Calculated properties

| formula | space group | theory | result |
|---|---|---|---|
| YIn3N4 | No. 215 | DFT-r2SCAN | ΔEf -0.46 eV atom⁻¹ |
| Bi2VSbO8 | No. 82 | PET-OMat-S+D3(BJ) (machine-learned potential) | bulk modulus 130 GPa |